Simulation summary

amorphous Ti-Hf-Zr-O (cation ratio Ti:Hf:Zr = 39:37:24) / r2SCAN+rVV10 (remark: a learned potential made the glass) / vibrational specific heat (harmonic, T = 500 K): 0.478 J g⁻¹ K⁻¹ / vibrational specific heat (harmonic, T = 600 K): 0.495 J g⁻¹ K⁻¹